Cu2Pt3 (space group P-3m1) by rMS-RPBEl (remark: doubtful: it includes the strain energy of another functional's geometry) → ΔH_f 0.16 eV per atom
Mg4GaSn (space group P4/mmm) by rMS-RPBEl → cell volume per atom 24.9 Å^3/atom
Hg4S3Se (space group I4/mmm) by HSE → cell volume per atom 21.6 Å^3/atom
Zr2Te (space group P-3m1) by HSE → cell volume per atom 24.3 Å^3/atom
In3Ge (space group I4/mmm) by PET-OMat-S (machine-learned potential) (remark: doubtful: it relaxed to a cell whose proportions differ from the given one's by over 8%) → cell volume per atom 25.5 Å^3/atom
Cs2PdS2 (space group Immm) by GGA-PBEsol → ΔH_f -0.95 eV per atom
EuIr2Ge2 (space group I4/mmm) by GGA-PBEsol → DOS near E_F (about ±0.2 eV) 0.911 states/eV per atom, spin polarisation in the vicinity of the Fermi level 63.76 %, maximum atom-resolved spin moment 6.712 μ_B
Mg8NiRh3 (space group C2/m) by r²SCAN → ρ 4.612 g/cm³, mean nearest-neighbour (NN) spacing 2.652 Å, lattice parameter along the a axis 8.869 Å, cell length b 8.865 Å, unit-cell edge length c 5.599 Å, interaxial angle β in the conventional cell 113.2 °